Formula  Symmetry  Case  Theory  Result
Si4Sn3Ge  P-43m  neutral H interstitial, 32-atom cell, from the pure elements  PET-OMat-S (machine-learned potential)  formation energy 0.92 eV
Hf5Te4  I4/m  Mn substituting for Hf (13-fold site), 1 in 15  optB88-vdW  density of states within about 0.4 eV of the Fermi level 0.631 states/eV per atom; spin polarisation near the Fermi level 2.25 %; net spin moment of the cell 2.936 μB; largest spin moment on one atom 3.608 μB
Ti2MnTe6  -  neutral vacant Te site (Va_{Te}) (next to 1 Mn and 2 Ti) in a sheet, 27-atom host supercell  DFT-r2SCAN  density of states within about 0.4 eV of the Fermi level 0.415 states/eV per atom; spin polarisation near the Fermi level 5.77 %; net spin moment of the cell 10.06 μB; largest spin moment on one atom 3.554 μB
monoclinic BaVAs2O8(100) surface  C2/m, #12  12.3 Å thick film  HSE12s  net magnetic moment 0.03 μB per atom